ordered Hf0.75Ti0.25C (#221) | r2SCAN | E_f -1.0 eV per atom
Pd3InSi4 (#189) | r2SCAN | E_f -0.3 eV per atom
Sc3Se5 (#12) | r2SCAN+rVV10 | E_f -1.8 eV per atom
LiO2 (Cccm) | r2SCAN | E_f -0.9 eV per atom